{"compound": "bare amorphous InGaZnO4", "system": "surface Zn atom (bonded to 3 O, and to Cl of the adsorbate; 1.6 Å below the adsorbate-free surface's top heavy atom) beside intact adsorbed ZnCl2, coverage 0.86 per nm²", "method": "r²SCAN ΔSCF on r²SCAN+rVV10 geometries", "remark": "its lab check passed, but had no case like this; one small patch, and a learned potential made the glass", "ΔBE(Zn 2p3/2) vs. the substrate peak [eV]": 0.65, "Zn 2p3/2 initial-state shift vs. the substrate line [eV]": 0.57, "ΔBE_final(Zn 2p3/2) vs. substrate peak [eV]": 0.08}
{"compound": "wurtzite-type AlN with scandium on 50% of the cation sites, filling adjoining basal planes sequentially", "system": "no external stress, supercell composition Al24Sc24N48", "method": "HSE06", "remark": "the same calculation in r2SCAN+rVV10 missed its lab check", "high-frequency relative permittivity ε_∞ perpendicular to c": 5.07, "ε∞ (E ∥ c)": 5.02}
{"compound": "surface reaction RuF5* + AlCl3* ⟶ AlCl3F* + RuF4* on the Al-terminated RuAl(100) slab", "method": "r²SCAN+rVV10//rev-vdW-DF2", "remark": "this method puts whole depositions too far uphill", "reaction energy at infinite separation of the adsorbed species [eV]": -2.33}
{"compound": "bare Cu(111)", "system": "C atom (bonded to 2 O and C) of intact adsorbed CF3COOH, coverage 1.14 per nm²", "method": "PBEsol ΔSCF on r²SCAN+rVV10 geometries", "remark": "its lab check passed, but had no case like this", "BE(C 1s) relative to the Fermi edge with single-line experimental calibration [eV]": 287.70}
{"compound": "clean NiAl(110)", "system": "Sn atom (bonded to 4 N, and to Ni of the surface) of intact adsorbed Sn(NMe2)4, θ = 1.08 nm⁻²", "method": "RPBE ΔSCF on r²SCAN+rVV10 geometries", "remark": "its lab check passed, but had no case like this; partly dissociated, with a bond stretched by over 18%; its calibration, in a metal, may not carry over", "BE(Sn 3d5/2) relative to the Fermi edge with single-line experimental calibration [eV]": 485.78}
{"compound": "the gas-phase dissociative electron attachment e⁻ + MoOCl(OH) → MoOCl + OH⁻", "method": "r²SCAN-D4//ωB97X-D3(BJ)", "remark": "not checked against measurements", "thermochemical threshold at 0 K [eV]": 2.91}
{"compound": "Si dangling bond back-bonded to three Si atoms near the SiO2/Si(001) interface (model 3)", "system": "0.8 Å into the Si from interface 2, total charge -1, reaction: Si-H + H in a bond of the channel → bare Si + H2", "method": "r²SCAN + harmonic transition-state theory", "remark": "one path at one site in one model; the bonds that change differ from those named; the reactants have a lower arrangement; only H's modes are counted; no tunnelling; the same calculation in HSE06 missed its lab check", "ratio of forward rate constants for H and D, k_f(H)/k_f(D), at 125 °C": 3.4, "ratio of forward rate constants for H and D, k_f(H)/k_f(D), at 400 °C": 2.1}
{"compound": "amorphous HfO2 with 6.7 OH per 100 Å² of surface", "system": "reaction O-[C6H15Si]* + HfCp(NMe2)3 → O-Hf(C5H5)(NMe2)2* + [C6H15Si]NMe2 (HfCp(NMe2)3 = (cyclopentadienyl)tris(dimethylamido)hafnium) at a full inhibitor layer of butyl(dimethylamino)dimethylsilane (bound by SiMe2(nBu)(NMe2) + H* → SiC6H15* + C2H7N; 2.5 per nm²), less one molecule per cell,, 1.19 nm² supercell, gas pressure 10 Pa", "method": "transition-state theory on r²SCAN+rVV10", "remark": "not checked against measurements; from a constrained structure, not a true saddle; one patch of a glass that a learned potential made; with estimated vibrations", "log₁₀ of the Arrhenius prefactor for the surface reaction starting from the adsorbed state, in s⁻¹, at 250 °C": 9.4, "common logarithm of the forward reaction rate coefficient (per second, from the adsorbed state) at 250 °C": -25.5}